First-principles data

We ran PBEsol on an interstitial Fe atom in cubic boron nitride (net charge: -1, unpaired electrons: 1) (remark: from a small supercell, whose images affect the defect strongly; sensitive to a small gap between the defect's levels) and found that its on-site IFC of Fe (softest axis) is 29.7 eV/Å², its middle eigenvalue of the on-site force-constant matrix of Fe is 36.5 eV/Å² and its on-site spring constant k_max of iron in the direction of greatest stiffness is 59.9 eV/Å².